First-principles data

A sheet of HfSSe (+0.8% biaxial strain in its plane) was studied in HSE06@PBE, where its calculated minimum direct band gap equals 1.800 eV.
Within PBE+D3(BJ), Sn2S3Se (Cm) (Cm order with 33% unlike pairs) is found to have an atomic volume of 23.3 Å3/atom.